Calculated properties

crystal  symmetry  case  method  result
V2O5  Fdd2, orthorhombic  neutral O vacancy defect (Va_O) (site 3 of 3), 28-atom host supercell  r2SCAN meta-GGA  mean radial shift ⟨Δr⟩ of the defect's first neighbours (negative if inward) 1.522 Å; maximum host-atom displacement 1.531 Å
Ta2AuAl  I4/mmm  (100) surface, 9.7 Å film  DFT-LDA  WF 4.49 eV
In2NP  P3m1, trigonal  substitutional S impurity at the N site (SN) (site 1 of 3), 1-in-9 replacement  DFT-LDA  computed occupied-unoccupied gap 0.000 eV
ZnAuY2  P4/mmm, tetragonal  -  HSEsol  near-Fermi-level density of states (DOS, window half-width ≈ 0.4 eV) 0.495 states/eV per atom
ordered YSc0.5Ga0.5N2(010) surface  C2/m, monoclinic  6.5-Å-thick slab  r2SCAN+D3(BJ)  surface energy γ 2.13 J/m²
NiPtFe5Mn  Amm2, orthorhombic  -  r2SCAN meta-GGA  volume per atom 12.5 Å^3/atom
CdHfO3  Pnma  -  r2SCAN meta-GGA  electron effective mass m* 0.34 m₀
Na2Te3Mo3O16  C2  neutral Na interstitial, 24-atom cell, from the pure elements  HSE06 hybrid DFT  formation energy E_f -0.76 eV